formula & functional & remark & activation energy from the adsorbed reactant [eV] \\
\hline
*CH₃CH₂CH₂CH₂ → *CH₃CH₂CH₂CH + *H over Ru(101̄1) & RPBE//rev-vdW-DF2 & - & 0.37 \\
*CH₃CH → *CH₃C + *H over Mo(321) & optB88-vdW//rev-vdW-DF2 & the same calculation in rev-vdW-DF2 missed its lab check & 0.34 \\